LaGaSe3 (space group C2/m, No. 12) by r2SCAN + SOC → r2SCAN band gap with spin-orbit coupling 1.49 eV
Ca2Al(SO4)2ClF2·4H2O (space group I4/m) by r2SCAN + SOC → r2SCAN band gap with spin-orbit coupling 6.28 eV